First-principles data

Crystal & Symmetry & Case & experiment & Method & E$_{form}$ [eV per atom] \\
\hline
NaSr$_2$(SO$_4$)(SeO$_4$)(OH) & P3$_1$21 & - & - & r²SCAN & -2.0 \\
La2N3H3 & P-1 & - & - & r²SCAN & -1.0 \\
titanium pyroarsenate (TiAs$_2$O$_7$) & P2$_1$/c & - & - & r²SCAN & -1.9 \\
La15Al16O48 & R32 & - & - & r²SCAN & -3.5 \\
In$_2$P$_2$O$_7$ & P2$_1$/c & - & - & r²SCAN+rVV10 & -2.2 \\
LiLa$_2$VO$_6$ & R$\bar{3}$ & - & - & HSE & -3.0 \\
Co$_7$Ge$_2$ & Cmcm & - & - & r²SCAN & 0.0 \\
LiMo$_2$N$_3$ & P6$_3$22 & - & - & r²SCAN & -0.8 \\
LuNiAs & F-43m & - & - & r²SCAN & -1.0 \\
ordered KGe$_{0.5}$Si$_{0.5}$S$_2$ & Pmn2$_1$ & - & - & HSE & -0.9 \\
ordered TiTa$_{0.5}$Nb$_{0.5}$C$_2$ & P2/c & - & - & r²SCAN & -0.9 \\
GaCrSe$_3$ & P31c & - & - & r²SCAN+rVV10 & -0.7 \\
Ac$_2$AsS & R$\bar{3}$m & - & - & r²SCAN & -2.1 \\
As$_6$S$_5$ & P1 & spin polarization neglected & - & r²SCAN+rVV10 & -0.1 \\
Li2SnGeS4 & Cm & - & - & r²SCAN & -0.9 \\
Ca3Sn2O7 & Cmc21 & - & - & r²SCAN & -2.6 \\
Hf$_{10}$Nb$_6$C$_{15}$ & Im$\bar{3}$m & - & - & r²SCAN & -0.9 \\
NaBeP & P6$_3$/mmc & - & - & r²SCAN+rVV10 & -0.6 \\
MgInAlTe$_4$ & I$\bar{4}$ & - & - & r²SCAN+rVV10 & -0.7 \\
Ti$_{15}$TeO$_{32}$ & Pm & - & - & r²SCANh & -3.2 \\
Hf$_6$BiN$_2$ & C222$_1$ & - & - & r²SCAN & -1.0 \\
K7NaSn8O12 & R32 & - & - & HSE & -1.4 \\
tin (Sn) & I$\bar{4}$3m & - & Sn (grey, Fd-3m): formation enthalpy -2.1 kJ/mol (298 K) & r²SCAN+rVV10 & 0.1 \\
Rb$_2$Zn$_3$Se$_4$ & Ibam & - & - & HSE & -1.1 \\